AlIn3 [I4/mmm] was studied in DFT-PBE (remark: doubtful: it includes the strain energy of another functional's geometry), where its mixing enthalpy (reference states: In and Al, both in space group I4/mmm) equals 121.4 meV atom⁻¹.
Within PET-MAD-S 1.6 (machine-learned potential), InAl [#123] (remark: doubtful: it relaxed to a cell whose proportions differ from the given one's by over 8%) is found to have a mixing enthalpy (reference states: In and Al, both in space group I4/mmm) of 190.7 meV atom⁻¹.